Calculated properties

| compound | symmetry | system | functional | remark | result |
|---|---|---|---|---|---|
| Sn<sub>6</sub>CuAg<sub>5</sub> | R-3 | - | r2SCAN-L | - | DOS near E<sub>F</sub> (about ±0.4 eV) 0.382 states/eV per atom |
| Sn<sub>3</sub>Br<sub>2</sub>I<sub>4</sub> | P-3m1 | neutral missing I atom (VI) (site 2 of 2), 36-atom cell, μ<sub>i</sub> = μ<sub>i</sub>(pure element) | DFT-r2SCAN | doubtful: it includes the strain energy of another functional's geometry | defect formation enthalpy ΔH<sub>f</sub> 2.39 eV |
| Ta<sub>3</sub>Pt<sub>4</sub> | I4/mmm | - | optPBE-vdW | doubtful: it includes the strain energy of another functional's geometry | formation energy from the elements -0.66 eV atom⁻¹ |
| CuTiGe (11-20) surface | P6<sub>3</sub>mc | 4.1-Å-thick slab | DFT-HSE06 | - | DOS near E<sub>F</sub> (about ±0.2 eV) 0.503 states/eV per atom |
| Sr<sub>2</sub>ZnPAs (110) surface | Cmc2<sub>1</sub> | 12.2-Å-thick slab | DFT-HSE06 | - | calculated smallest valence-to-conduction band gap at the same k-point 1.251 eV |
| Ca3Mg7Zn4 | C2/m | - | r2SCAN+D3(BJ) | - | DOS near E<sub>F</sub> (about ±0.4 eV) 0.513 states/eV per atom |
| MgLaZn<sub>2</sub>In (100) surface | I-4m2 | 8.8-Å-thick slab | DFT-HSE06 | - | calculated bandgap energy 0.00 eV |
| MgBiS<sub>2</sub>Br (100) surface | C2/m | 6.3-Å-thick slab | DFT-HSE06 | - | surface energy per unit area 0.36 J m⁻² |
| Ba<sub>5</sub>Pb<sub>3</sub>O<sub>8</sub> | I4mm | - | HSE06+D3 | - | calculated bandgap energy 2.79 eV |
| CsPbInCl<sub>6</sub> | P312 | - | DFT-r2SCAN | - | cell volume per atom 37.1 A^3/atom |
| BiSb<sub>2</sub>GaTe<sub>6</sub> | P1 | freestanding sheet, 2 monolayers | DFT-HSE06 | doubtful: this k-mesh is coarse for a metal | ionization potential (IP) 5.37 eV |
| Zr2NbCN2 | I4/mmm | (110) surface, 9.0 Å film | DFT (LDA) | - | work function 2.74 eV |
| BaZn<sub>2</sub>InSn (100) surface | P4/nmm | 7.0-Å-thick slab | DFT-PBEsol | - | surface energy per unit area 0.80 J m⁻² |
| Fe<sub>4</sub>Pt<sub>4</sub>Pd<sub>2</sub>Mn<sub>5</sub>Ni | P2/m | - | PET-OMat-S (machine-learned potential) | not the ground state | cell volume per atom 13.7 A^3/atom |
| NaAgIn<sub>2</sub>Te<sub>4</sub> | I-42m | - | DFT-r2SCAN | - | effective mass of electrons 0.11 mₑ |
| ZrW<sub>2</sub>O<sub>8</sub> | Pmn2<sub>1</sub> | neutral missing W atom (VW) (site 2 of 2), 44-atom cell, μ<sub>i</sub> = μ<sub>i</sub>(pure element) | DFT-HSE06 | - | defect formation enthalpy ΔH<sub>f</sub> 14.02 eV |